{"formula": "Cs2MnCrO4", "sg": "C2221", "xc": "PBE", "formation energy [eV/atom]": -1.68}
{"formula": "LaAl2Ge2", "sg": "P-3m1", "xc": "PBEsol", "formation energy [eV/atom]": -0.49}
{"formula": "Lu2TeO6", "sg": "P42/mnm", "xc": "HSE06", "formation energy [eV/atom]": -2.54}
{"formula": "KLiV2O6", "sg": "Fdd2, #43", "xc": "r2SCAN", "formation energy [eV/atom]": -2.49}
{"formula": "Ba3Fe4MoO12", "sg": "R3, #146", "xc": "r2SCAN+U", "formation energy [eV/atom]": -2.27}
{"formula": "ThMn5", "sg": "Amm2, #38", "xc": "r2SCAN", "formation energy [eV/atom]": -0.02}
{"formula": "PdV2S4", "sg": "I-4m2, #119", "xc": "r2SCAN", "formation energy [eV/atom]": -0.92}
{"formula": "CdIn2Te4", "sg": "R-3m, #166", "xc": "r2SCAN+rVV10", "formation energy [eV/atom]": -0.41}
{"formula": "BaPdSi3", "sg": "I4mm, #107", "xc": "r2SCAN", "formation energy [eV/atom]": -0.50}
{"formula": "CsI", "sg": "Cmcm, #63", "xc": "PBE", "formation energy [eV/atom]": -1.54, "expt.": "CsI (CsCl type, Pm-3m): formation enthalpy = -83.7 kcal/mol (298 K)"}
{"formula": "Ca2HIO6", "sg": "P1, #1", "xc": "r2SCAN", "formation energy [eV/atom]": -1.73}
{"formula": "MnGeF8", "sg": "C2/c, #15", "xc": "r2SCAN+U", "formation energy [eV/atom]": -2.49}
{"formula": "GdRhPb", "sg": "P-62m, #189", "xc": "r2SCAN", "formation energy [eV/atom]": -0.72}
{"formula": "LuRhGe", "sg": "P-62m, #189", "xc": "r2SCAN", "formation energy [eV/atom]": -1.03}
{"formula": "V2WCl7", "sg": "Cm, #8", "xc": "r2SCAN+U", "formation energy [eV/atom]": -1.32}
{"formula": "CsRbPt", "sg": "Pnma, #62", "xc": "r2SCAN", "formation energy [eV/atom]": -0.08}